First-principles data

Compound	Space group	Theory	Result
orthorhombic Ba2YCu2CoO7	Pmmm	r²SCAN	ρ_calc 6.33 g cm⁻³; E_compound − E_competing phases 29 meV/atom; cohesive energy (E_coh) 5.27 eV atom⁻¹; total DOS at the Fermi energy 0.17 per eV per atom
Cs3Co2O5Br	P3m1	r²SCAN+U	ρ_calc 4.38 g cm⁻³; E_compound − E_competing phases 93 meV/atom